Simulation summary

InAlPSb [P3m1], neutral aluminum antisite on the antimony site (Al_Sb), simulation box of 36 atoms | PBEsol | density of states within about 0.4 eV of the Fermi energy 0.144 states/eV per atom
MgIn2 (10-10) surface [P-62m], 4.8 Å thick film | r2SCAN (remark: doubtful) | density of states within about 0.2 eV of the Fermi energy 0.520 states/eV per atom
Sr2Pt4Zn3In [P-4m2], Ga substituting for In, 1 in 4 | PBEsol | density of states within about 0.4 eV of the Fermi energy 0.351 states/eV per atom
ordered Cs0.8K0.2H (11-20) surface [R-3m], 4.3 Å thick film | PBEsol | VBM depth below vacuum 3.15 eV
Y2AgGe2 [P4/mbm] | LDA | density of states within about 0.4 eV of the Fermi energy 0.462 states/eV per atom
A15 Zr3Au [Pm-3n] | optB88-vdW (remark: doubtful: it includes the strain energy of another functional's geometry) | E_f -0.37 eV/atom
wolframite-type scandium tantalate, vanadium-on-scandium substitution, site fraction 1/4 | PBEsol | substitution energy 3.96 eV
molybdenum phosphide, thin (110)-oriented layer, ≈8 Å thick, P → N substitution at the outermost P sites | PBEsol | average nearest-neighbour interatomic distance 2.158 angstrom | thickness t measured between outermost atomic centres 6.192 angstrom | minimum distance d_min from a substitution site to any atom in the rest of the slab 1.957 angstrom